Simulation summary

* Ti4CN3 in P4/mmm, no. 123, neutral native C interstitial, 32-atom cell: GGA-PBE DOS near EF (about ±0.4 eV) 0.334 states/eV per atom
* RuNiSi4 in R-3m, no. 166: MACE-MPA-0 (machine-learned potential) formation energy per atom -0.34 eV per atom
* CaSn3Ta4O14 in R-3m, no. 166: LDA effective mass of electrons 0.90 m0
* TiNbC2 in R-3m, no. 166, (11-20) slab, 4.6 Å film: GGA-PBEsol DOS near EF (about ±0.2 eV) 0.583 states/eV per atom
* cubic cobalt monogermanide, (001) slab, 13.9 Å film: GGA-PBE γ_surf 1.30 J m-2
* MoSeTe in R3m, no. 160, ultrathin sheet, 3 layers: r2SCAN+D3(BJ) (remark: doubtful) EA 5.53 eV
* BiCrS2Br2 in Pmm2: vdW-DF2 net magnetization 0.50 μ_B/atom
* Ga4PAs2Sb in R3m: PET-MAD-S 1.6 (machine-learned potential) elastic constant C44 34.78 GPa
* GeBiSb3Te7 in P3m1, neutral Te vacancy (site 6 of 7), 36-atom cell, from the pure elements: r2SCAN+rVV10 (remark: doubtful: it includes the strain energy of another functional's geometry) E_form 1.99 eV
* Ge3SiO8 in Immm, no. 71, neutral Ge vacancy (site 2 of 2), 36-atom cell: GGA-PBE (remark: doubtful: the moment doesn't fit the electron count, so bands are partly filled on this k-mesh) net spin magnetic moment per cell 3.777 μB, largest single-site spin moment (m_max) 0.470 μB
* SrCaSn2O6 in Fm-3m, no. 225: GGA-PBE (remark: doubtful: the cell and its end members may not have kept one structure) mixing energy relative to CaSnO3 and SrSnO3 in the Pm-3m structure 1.327 meV atom⁻¹
* TiAu4 in I4/m, (110) surface, 9.1 Å film: LDA WF 5.33 eV
* tin(II) oxide (SnO) in Pbcm, no. 57: GLLB-SC computed direct band gap 3.128 eV [measured: SnO (P4/nmm): smallest direct gap = 2.27 eV]
* 2H-copper indium oxide: HSEsol computed band gap Eg 1.47 eV
* zinc-blende aluminum monophosphide in F-43m, no. 216, (110) slab, 9.6 Å film: MACE-MPA-0 (machine-learned potential) γ_surf 0.86 J m-2
* As4P3I3 in Cm, no. 8, ultrathin sheet, 1 layer: PBE+D3(BJ) (remark: doubtful) ionization energy 5.26 eV
* Au5Cd8 in I-43m, Zn substituting for Au (13-fold site), 1 in 10: GGA-PBE (remark: doubtful) ΔE_sub 0.24 eV
* layered LiCoO2 in R-3m, (11-20) surface, 4.3 Å film: GGA-PBE mean nearest-neighbor separation 1.886 Å, distance between the top and bottom atomic planes of the slab 2.769 Å, shortest interatomic contact 1.809 Å
* VCrP2Se8 in C2, no. 5, ultrathin sheet, 2 layers: LDA WF 5.11 eV
* InCu7O4 in C2/m, no. 12, neutral In-on-Cu antisite (site 2 of 4), 36-atom cell, from the pure elements: optB88-vdW (remark: doubtful: it includes the strain energy of another functional's geometry) E_form 0.13 eV
* titanium(IV) oxide (TiO2) in Pnma, no. 62, (010) slab, 3.7 Å film: revPBE γ_surf 0.23 J m-2 [measured: TiO2 (rutile, P42/mnm): mean surface energy = 2.2 J/m² (calorimetry)]
* Mo4S5Se3 in P3m1, As substituting for S (site 3 of 5), 5% As: r2SCAN+D3(BJ) unit-cell parameter a 3.227 Å, lattice parameter c 24.98 Å, mean dopant-site bond length (CN = 3) 2.528 Å, ΔV_atom/V_atom -0.195 %
* Ag5Pb2O6 in P-31m, no. 162, neutral Pb-on-Ag antisite (6-fold site), 26-atom cell: GGA-PBE average outward relaxation of the first-neighbor shell around the defect 0.304 Å, max. displacement of host atoms 0.358 Å
* Fe5Co2Ni3 in P2/m, no. 10, (110) slab, 6.4 Å film: GGA-PBEsol net magnetization 1.90 μ_B/atom
* Nb4CN2 in I-4m2, no. 119, (100) slab, 6.6 Å film: GGA-PBE DOS near EF (about ±0.2 eV) 0.517 states/eV per atom
* lanthanum diantimonide (LaSb2) in Cmce, no. 64, (110) slab, 6.6 Å film: GGA-PBEsol mean nearest-neighbor separation 3.036 Å, distance between the top and bottom atomic planes of the slab 6.169 Å, shortest interatomic contact 2.864 Å
* Ge2SeTe in P21/m, no. 11: LDA effective mass of electrons 0.21 m0
* In3Ga2 in I4/mmm, no. 139: GGA-PBE volume 24.1 A^3/atom
* ZnSnS2 in R3m, no. 160, ultrathin sheet, 4 layers: rev-vdW-DF2 (remark: doubtful) EA 4.59 eV
* LuHf2Zr in P-6m2, no. 187, (11-20) slab, 6.4 Å film: GGA-PBEsol computed band gap Eg 0.00 eV
* Sc3InO6 in R3: GGA-PBE crystallographic density Dx 4.694 g/cm^3, mean nearest-neighbor separation 2.082 Å, unit-cell parameter a 5.408 Å, lattice parameter c 14.48 Å, average distance d_avg from In to the 6 nearest atoms 2.224 Å, average distance d_avg from Sc to the 6 nearest atoms 2.144 Å
* InGa2AlS6 in Cm, no. 8, ultrathin sheet, 2 layers: PET-MAD-S 1.6+D3(BJ) (machine-learned potential) cleaving energy 0.48 J m-2